Within r²SCAN+rVV10, Cd(NH3)2B6O10N2H6 (100) [Fdd2] (terminated by O (out of CdN2O2) over B (out of NH3BO), O, B, a half-occupied layer of H, a half-occupied layer of O, a half-occupied layer of H, NH3O (out of NH3BO), HB, CdN2O (out of CdN2O2) and HB) is found to have an occupied surface-state energy relative to the VBM of 1.39 eV and an average surface stress (fxx + fyy)/2 (positive in tension) of 0.2 N/m.
The (001) surface of BiCuO3 [Pnma] (ending in half a plane of Bi2Cu2 over O, 2 O, 2 O, O, Bi2Cu2 and O) was studied in DFT (r2SCAN), where its occupied surface-state energy relative to the VBM equals 0.36 eV and its average surface stress (fxx + fyy)/2 (positive in tension) equals 0.0 N/m.
The (01-12) surface of BaSnF6 [R-3] (ending in F over F) was studied in DFT (r2SCAN), where its occupied surface-state energy relative to the VBM equals 0.65 eV and its average surface stress (fxx + fyy)/2 (positive in tension) equals 0.5 N/m.
GdPS (101) [Pnma] (terminated by Gd over Gd and S) was studied in DFT (r2SCAN), where its occupied surface-state energy relative to the VBM equals 0.15 eV and its average surface stress (fxx + fyy)/2 (positive in tension) equals 0.8 N/m.
BaSnGeO5 (110) [C2/c] (terminated by O over Ba) was studied in DFT (r2SCAN), where its occupied surface-state energy relative to the VBM equals 1.28 eV and its average surface stress (fxx + fyy)/2 (positive in tension) equals 2.5 N/m.
The (010) surface of Sb2F7 [P21/m] (ending in F over Sb) was studied in r²SCAN+rVV10, where its occupied surface-state energy relative to the VBM equals 0.17 eV and its average surface stress (fxx + fyy)/2 (positive in tension) equals 0.5 N/m.
C7H8BNO2 (011) [P2_12_12_1] (terminated by H (out of CH2) over 2 H (out of CH3O), CH, CH, CHO (out of CH3O), 2 H, HO, C, C, CH (out of CH2) and CHB) was studied in r²SCAN+rVV10, where its occupied surface-state energy relative to the VBM equals 0.14 eV and its average surface stress (fxx + fyy)/2 (positive in tension) equals 0.0 N/m.
Ba(PF6)F (010) [P-1] (terminated by F over F and Ba) was studied in DFT (r2SCAN), where its occupied surface-state energy relative to the VBM equals 0.29 eV and its average surface stress (fxx + fyy)/2 (positive in tension) equals 0.8 N/m.
The (001) facet of sodium pyrosulfate (Na2S2O7) [P-1] (terminated by O over 2 O) was studied in DFT (r2SCAN), where its occupied surface-state energy relative to the VBM equals 0.19 eV and its average surface stress (fxx + fyy)/2 (positive in tension) equals 0.5 N/m.
Within r²SCAN+U, the (100) surface of CoSb2O6 [P42/mnm] (ending in 3 O over CoSb2) is found to have an occupied surface-state energy relative to the VBM of 0.19 eV and an average surface stress (fxx + fyy)/2 (positive in tension) of 1.5 N/m.
The (010) surface of MgAl2S4 [Pnma] (ending in half a plane of AlS2 over MgAlS2) was studied in DFT (r2SCAN), where its occupied surface-state energy relative to the VBM equals 0.74 eV and its average surface stress (fxx + fyy)/2 (positive in tension) equals 0.3 N/m.
Within DFT (r2SCAN), Cs2NaAl3F12 (0001) [R-3m] (terminated by a half-occupied layer of Na over Cs) is found to have an occupied surface-state energy relative to the VBM of 0.59 eV and an average surface stress (fxx + fyy)/2 (positive in tension) of -0.2 N/m.
Within DFT (r2SCAN), the (001) facet of krauskopfite (BaSi2O4(OH)2·2H2O) (terminated by H (out of O3H) over O (out of SiOH), H, SiH (out of SiOH), H, 3 O (out of O3H) and BaO) is found to have an occupied surface-state energy relative to the VBM of 0.51 eV, an energy of the lowest unoccupied surface state below the CBM of 0.42 eV and an average surface stress (fxx + fyy)/2 (positive in tension) of -0.1 N/m.
Within DFT (r2SCAN), Ba2SmOsO6 (111) [Fm-3m] (terminated by a half-occupied layer of Sm over Ba) (remark: The ionisation energy lies outside the usual range, so it may be wrong; 4f levels left out) is found to have an occupied surface-state energy relative to the VBM of 0.16 eV, an energy of the lowest unoccupied surface state below the CBM of 0.33 eV and an average surface stress (fxx + fyy)/2 (positive in tension) of 1.1 N/m.
monoclinic praseodymium scandium borate (11-1) (terminated by 3 O over ScO) was studied in DFT (r2SCAN) (remark: 4f levels left out), where its occupied surface-state energy relative to the VBM equals 0.57 eV, its energy of the lowest unoccupied surface state below the CBM equals 0.10 eV and its average surface stress (fxx + fyy)/2 (positive in tension) equals 1.4 N/m.
Within DFT (r2SCAN), double perovskite Ba2YBiO6 (110) [Fm-3m] (terminated by a half-occupied layer of O over a half-occupied layer of O and Ba2YBiO2) is found to have an occupied surface-state energy relative to the VBM of 0.49 eV, an energy of the lowest unoccupied surface state below the CBM of 0.75 eV and an average surface stress (fxx + fyy)/2 (positive in tension) of 0.6 N/m.
Within DFT (r2SCAN), the (001) surface of orthorhombic LaGaO3 [Pnma] (ending in 2 O over O) is found to have an occupied surface-state energy relative to the VBM of 0.17 eV, an energy of the lowest unoccupied surface state below the CBM of 1.05 eV and an average surface stress (fxx + fyy)/2 (positive in tension) of 2.2 N/m.
The (101) facet of Zn2MoO4(TeO3) [P2_1] (terminated by O over OTe, MoO, 2 O, ZnO2 and Zn) was studied in DFT (r2SCAN), where its occupied surface-state energy relative to the VBM equals 0.27 eV and its average surface stress (fxx + fyy)/2 (positive in tension) equals 0.2 N/m.
Within DFT (r2SCAN), the (010) surface of epsilon-VO(PO4) [Cc] (ending in half a plane of O over V) is found to have an occupied surface-state energy relative to the VBM of 0.41 eV and an average surface stress (fxx + fyy)/2 (positive in tension) of -0.6 N/m.
Within DFT (r2SCAN), the (110) surface of HoVO4 [I41/amd] (ending in 2 O over HoV) (remark: 4f levels left out) is found to have an occupied surface-state energy relative to the VBM of 0.36 eV and an average surface stress (fxx + fyy)/2 (positive in tension) of 1.7 N/m.
Within r²SCAN+rVV10, C10H20CaN2O8S2 (100) [P-1] (terminated by O over H (out of OH), a half-occupied layer of H, S, C, H, O (out of OH), 2 H, O, C and H) is found to have an occupied surface-state energy relative to the VBM of 0.89 eV and an average surface stress (fxx + fyy)/2 (positive in tension) of 0.2 N/m.
Within DFT (r2SCAN), K4P2S6·4H2O (001) [P2_1/c] (terminated by O (out of SO) over S (out of SO) and 2 H) is found to have an occupied surface-state energy relative to the VBM of 0.16 eV and an average surface stress (fxx + fyy)/2 (positive in tension) of 0.3 N/m.
The (102) surface of YCuOSe [P4/nmm] (ending in CuO over Se) was studied in DFT (r2SCAN), where its occupied surface-state energy relative to the VBM equals 0.42 eV and its average surface stress (fxx + fyy)/2 (positive in tension) equals 1.4 N/m.
NiRhF6 (01-12) [R-3] (terminated by a half-occupied layer of F over 2 F and NiRh) was studied in DFT (r2SCAN), where its occupied surface-state energy relative to the VBM equals 0.12 eV and its average surface stress (fxx + fyy)/2 (positive in tension) equals 0.4 N/m.
Within DFT (r2SCAN), the (011) facet of BaVO2(AsO4) [P2_1/c] (terminated by O over O and BaAs) is found to have an occupied surface-state energy relative to the VBM of 0.47 eV and an average surface stress (fxx + fyy)/2 (positive in tension) of 0.5 N/m.
The (001) facet of calcium pyrovanadate (Ca2V2O7) [C2/m] (terminated by a half-occupied layer of Ca over 2 O) was studied in DFT (r2SCAN), where its occupied surface-state energy relative to the VBM equals 0.55 eV and its average surface stress (fxx + fyy)/2 (positive in tension) equals -0.3 N/m.
Within DFT (r2SCAN), the (11-1) surface of M'-LuTaO4 [P2/c] (ending in O over O, O and TaO) is found to have an occupied surface-state energy relative to the VBM of 0.35 eV and an average surface stress (fxx + fyy)/2 (positive in tension) of 2.9 N/m.
The (012) surface of FeS6F2 [P-1] (ending in S over F) was studied in r²SCAN+rVV10, where its occupied surface-state energy relative to the VBM equals 0.19 eV and its average surface stress (fxx + fyy)/2 (positive in tension) equals 0.0 N/m.
The (001) surface of RbNdW2O8 [C2/c] (ending in O over O and O) was studied in DFT (r2SCAN) (remark: 4f levels left out), where its occupied surface-state energy relative to the VBM equals 0.40 eV and its average surface stress (fxx + fyy)/2 (positive in tension) equals 1.7 N/m.
The (11-20) surface of Al(IO3)3 [P63] (ending in O over IO, half a plane of O, O, 2 I, half a plane of O, O, O and O) was studied in DFT (r2SCAN), where its occupied surface-state energy relative to the VBM equals 0.77 eV and its average surface stress (fxx + fyy)/2 (positive in tension) equals 0.1 N/m.
Within r²SCAN+rVV10, the (10-12) surface of Ba3OS2 [P-3m1] (ending in Ba over S) is found to have an occupied surface-state energy relative to the VBM of 0.21 eV and an average surface stress (fxx + fyy)/2 (positive in tension) of 0.8 N/m.
Within r²SCAN+U, Ga2AlVO6 (001) [C2/c] (terminated by O over 2 O) is found to have an occupied surface-state energy relative to the VBM of 0.57 eV and an average surface stress (fxx + fyy)/2 (positive in tension) of 0.7 N/m.